Computed values

monoclinic Pt-Ni-Pd compound Pt$_{2}$NiPd$_{2}$ [Cm] by DFT-LDA -> calculated band gap 0.00 eV
Mg5S3Te2 [I-4m2], (100) surface, 6.4 Å film by DFT (PBEsol) -> ionization energy 5.13 eV